DFT results

rhombohedral Ir3 La1 (space group R-3m, no. 166), crystal structure from r2SCAN by DFT-PBEsol => product of bulk resistivity and electron mean free path for current along a, with constant mean free path 16.3 ×10⁻¹⁶ Ω m², ρ₀λ product along c (constant mean free path approximation) 16.4 ×10⁻¹⁶ Ω m², ρ·λ (constant-MFP model, with ρ taken as 3/Tr σ) 16.4 ×10⁻¹⁶ Ω m²
an O vacancy with added 2 H near the interface of amorphous SiO2 on amorphous InGaZnO4 (model 2), 1.8 Å into the amorphous SiO2 from interface 2 by TASK (remark: one site in one model; the same calculation in HSE06 missed its lab check) => Fermi level above the amorphous InGaZnO4 VBM at which charge states +2 and 0 have equal formation energy 2.04 eV